DFT results

Compound; Space group; Theory; Calculated band gap [eV]
RbNa2VO4; I-42m; HSE06; 5.5
K3SbSe3; P2_13, cubic; HSE06; 3.1
MgFeAlO4; Imma, orthorhombic; HSE06; 4.2
Na2MgPuCl8; P2/m; HSE06; 2.1
K2Cu3Ge5O14; P-1, triclinic; r²SCAN; 1.6
Rb2ZnNiF6; Fm-3m; HSE06; 6.0
Y4Cu2AuSb8; I-42m, tetragonal; r²SCAN; 0.0
ZnZr4N2S; P-6m2, hexagonal; HSE06; 0.0